Computed values

Calculations on the etch step (*Si)SiHCl2 + HCl(g) → *SiH + SiHCl3(g) (HCl breaking the last Si-Si back bond) on Si(111):H (1 H per top Si) (supercell cross-section 1.15 nm²) with HSE06-D3(BJ)//r²SCAN+rVV10 (remark: its k-points omit Γ, so the gap may be too wide) yield a vacuum-aligned lowest unoccupied level of the product slab, free of gaseous products of -3.42 eV.
With HSE06-D3(BJ)//r²SCAN+rVV10, we obtain for the etch step (*CH2)(*O)2SiF + HF(g) + H2O(g) → (*CH2)(*O)SiF2 + *OH + H2O(g) (HF breaking the Si-O back bond, with H2O as the proton's relay; CH2 in place of one of the site's O neighbours) on low-cristobalite SiO₂(101) carrying 4.9 single silanol (≡Si–OH) sites per nm² (supercell cross-section 1.63 nm²) a vacuum-aligned lowest unoccupied level of the product slab, free of gaseous products of -1.40 eV.